{"formula": "a-InGaZnO (In:Ga:Zn = 1:3:6)", "case": "Zn atom (bonded to 4 O; 3.61 Å from the defect) at an O vacancy holding one H (charge -1; as H on metal; the missing O was bonded to 1 In and 2 Zn; nearest metals Zn at 1.8 Å, In at 2.1 Å, Zn at 2.8 Å, Zn at 2.8 Å and Zn at 3.0 Å)", "xc": "r2SCAN meta-GGA", "remark": "such values missed their lab check; a learned potential made the glass; it may ionize in a larger cell; metals trap two of the electrons, and in HSE06 such forms are almost never as stable as charge +1", "⁶⁷Zn quadrupolar coupling constant C_Q [MHz]": 15.4, "asymmetry ηQ of the quadrupole coupling tensor": 0.52}
{"formula": "a-InGaZnO (In:Ga:Zn = 2:1:1)", "case": "Zn atom (bonded to 4 O at 1.92 to 2.10 Å), quenched sample no. 1, free of defects", "xc": "LAK on r2SCAN geometries", "remark": "such values missed their lab check; a learned potential made the glass", "⁶⁷Zn quadrupolar coupling constant C_Q [MHz]": -24.1}
{"formula": "amorphous In-Ga-Zn oxide (In:Ga:Zn = 1:1:4)", "case": "Zn atom (bonded to 5 O; 3.77 Å from the defect) at an O vacancy holding one H (charge -1; as H on metal; the missing O was bonded to 1 Ga and 2 Zn; nearest metals Zn at 1.6 Å, Zn at 1.7 Å, Zn at 2.1 Å, Zn at 2.2 Å and Zn at 3.3 Å)", "xc": "r2SCAN meta-GGA", "remark": "such values missed their lab check; a learned potential made the glass; it may ionize in a larger cell; metals trap two of the electrons, and in HSE06 such forms are almost never as stable as charge +1; includes a lasting rearrangement of the glass", "⁶⁷Zn quadrupolar coupling constant C_Q [MHz]": 19.1, "asymmetry ηQ of the quadrupole coupling tensor": 0.31}
{"formula": "a-InGaZnO (In:Ga:Zn = 4:2:3)", "case": "Zn atom (bonded to 4 O at 1.98 to 2.02 Å), quenched sample no. 4, free of defects", "xc": "HSE06 on r2SCAN geometries", "remark": "such values missed their lab check; a learned potential made the glass", "⁶⁷Zn quadrupolar coupling constant C_Q [MHz]": 15.8}
{"formula": "amorphous In-Zn mixed oxide with a molar In-to-Zn ratio of 1:3", "case": "Zn atom (bonded to 3 O; to 4 O without the defect; 2.82 Å from the defect) at an O vacancy holding one H (charge -1; as H on metal; the missing O was bonded to 4 Zn; nearest metals Zn at 1.3 Å, Zn at 1.7 Å, Zn at 1.7 Å, Zn at 2.8 Å and In at 3.3 Å)", "xc": "r2SCAN meta-GGA", "remark": "such values missed their lab check; a learned potential made the glass; it may ionize in a larger cell; metals trap two of the electrons, and in HSE06 such forms are almost never as stable as charge +1; includes a lasting rearrangement of the glass", "⁶⁷Zn quadrupolar coupling constant C_Q [MHz]": 52.9, "asymmetry ηQ of the quadrupole coupling tensor": 0.17}
{"formula": "a-InGaZnO (In:Ga:Zn = 2:1:3)", "case": "Zn atom (bonded to 4 O at 1.96 to 2.08 Å), quenched sample no. 1, free of defects", "xc": "r2SCAN meta-GGA", "remark": "such values missed their lab check; a learned potential made the glass; the sign means little, as η is near 1", "⁶⁷Zn quadrupolar coupling constant C_Q [MHz]": 18.4, "asymmetry ηQ of the quadrupole coupling tensor": 0.96}
{"formula": "amorphous InGaZnO4 (cooled at 3 K/ps)", "case": "Zn atom (bonded to 4 O; 3.51 Å from the defect) at an O vacancy holding one H (charge -1; as H on metal; the missing O was bonded to 2 In and 1 Zn; nearest metals Zn at 1.4 Å, Ga at 1.5 Å, In at 2.4 Å, Zn at 2.9 Å and Zn at 3.5 Å)", "xc": "LAK on r2SCAN geometries", "remark": "such values missed their lab check; a learned potential made the glass; metals trap two of the electrons, and in HSE06 such forms are almost never as stable as charge +1", "⁶⁷Zn quadrupolar coupling constant C_Q [MHz]": 33.6}
{"formula": "amorphous Ga-Zn mixed oxide with a molar Ga-to-Zn ratio of 1:2", "case": "Zn atom (neighbours O at 1.92, 1.92 and 2.05 Å; H at 1.63 Å; nearest metal Zn at 2.60 Å; 1.63 Å from the defect) at an O vacancy holding one H (charge -1; as H on metal; the missing O was bonded to 4 Zn; nearest metals Zn at 1.6 Å, Zn at 1.8 Å, Zn at 1.9 Å, Zn at 2.1 Å and Zn at 2.9 Å)", "xc": "HSE06 on r2SCAN geometries", "remark": "such values missed their lab check; a learned potential made the glass; it may ionize in a larger cell; metals trap two of the electrons, and in HSE06 such forms are almost never as stable as charge +1", "⁶⁷Zn quadrupolar coupling constant C_Q [MHz]": 32.6, "asymmetry ηQ of the quadrupole coupling tensor": 0.40}
{"formula": "amorphous In-Ga-Zn oxide (In:Ga:Zn = 5:1:6)", "case": "Zn atom (bonded to 4 O; 3.05 Å from the defect) at interstitial H (charge +1; as a hydroxyl; nearest metals Zn at 2.5 Å, In at 2.5 Å, Ga at 2.6 Å, Zn at 2.7 Å and Zn at 3.0 Å)", "xc": "r2SCAN meta-GGA", "remark": "such values missed their lab check; a learned potential made the glass; includes a lasting rearrangement of the glass", "⁶⁷Zn quadrupolar coupling constant C_Q [MHz]": 14.6, "asymmetry ηQ of the quadrupole coupling tensor": 0.80}
{"formula": "amorphous In-Zn mixed oxide with a molar In-to-Zn ratio of 1:1", "case": "Zn atom (bonded to 5 O at 2.04 to 2.15 Å), quenched sample no. 3, free of defects", "xc": "r2SCAN meta-GGA", "remark": "such values missed their lab check; a learned potential made the glass", "⁶⁷Zn quadrupolar coupling constant C_Q [MHz]": 15.1, "asymmetry ηQ of the quadrupole coupling tensor": 0.17}
{"formula": "a-InGaZnO (In:Ga:Zn = 3:1:1)", "case": "Zn atom (bonded to 4 O; 2.37 Å from the defect) at interstitial H (charge -1; as a hydroxyl; nearest metals Zn at 2.3 Å, Zn at 2.4 Å, Ga at 2.5 Å, Ga at 2.6 Å and In at 2.6 Å)", "xc": "HSE06 on r2SCAN geometries", "remark": "such values missed their lab check; a learned potential made the glass; it may ionize in a larger cell; metals trap two of the electrons, and in HSE06 such forms are almost never as stable as charge +1", "⁶⁷Zn quadrupolar coupling constant C_Q [MHz]": 33.6}
{"formula": "a-InGaZnO (In:Ga:Zn = 10:1:1)", "case": "Zn atom (neighbours O at 1.91, 1.93, 1.98 and 2.03 Å; nearest metal In at 3.05 Å; 2.22 Å from the defect) at interstitial H (charge +1; as a hydroxyl; nearest metals Zn at 2.2 Å, In at 2.6 Å, In at 2.7 Å, In at 2.8 Å and In at 2.9 Å)", "xc": "HSE06 on r2SCAN geometries", "remark": "such values missed their lab check; a learned potential made the glass; the sign means little, as η is near 1", "⁶⁷Zn quadrupolar coupling constant C_Q [MHz]": -26.1, "asymmetry ηQ of the quadrupole coupling tensor": 0.91}